DFT results

With PBE0, we obtain for a neutral missing oxygen atom (v_O) (next to 2 Ta and 1 Y) in yttrium scandium tantalum oxide YScTa2O8 (P2) (24-atom simulation cell) a theoretical largest eigenvalue gap in the neighborhood of the Fermi level of 3.084 eV and a theoretical energy gap between occupied and unoccupied states of 2.932 eV.